Computed values

r²SCAN on r²SCAN+rVV10 geometries run on α-cristobalite SiO2(101) with 4.9 single silanols per nm², surface O atom (bonded to H and Si, and to Al of the adsorbate; 0.1 Å above the adsorbate-free surface's top heavy atom) beside intact adsorbed AlMe2(OiPr), coverage 0.61 per nm² finished: Bader charge of O (ground state) = -1.55 e, Bader charge of O (with the core hole, counting its charge) = -1.06 e
r2SCAN meta-GGA run on monoclinic HfO2 (P21/c), C on O's site next to interstitial H, charge +1, on the O site with 3 Hf at 2.04 to 2.14 Å finished: Bader charge of O (one atom 3.3 Å from the defect's centre) = -1.30 e, Bader charge of Hf (one atom 3.6 Å from the defect's centre) = 2.65 e, Bader charge of O (one atom 4.2 Å from the defect's centre) = -1.35 e, Bader charge of O (one atom 4.7 Å from the defect's centre) = -1.34 e, Bader charge of O (one atom 5.0 Å from the defect's centre) = -1.34 e
r²SCAN on r²SCAN+rVV10 geometries run on hydroxylated α-Al2O3(0001), with 15.3 bridging OH per nm², surface O atom (bonded to H and 2 Al, and to Ti of the adsorbate; 0.1 Å above the adsorbate-free surface's top heavy atom; one of 2 alike) beside the adsorbed product of the step O-H* + Ti(OiPr)4 → O-Ti(OiPr)3* + iPrOH, coverage 0.73 per nm² (remark: the product may have lower forms) finished: Bader charge of O (ground state) = -1.45 e, Bader charge of O (with the core hole, counting its charge) = -0.90 e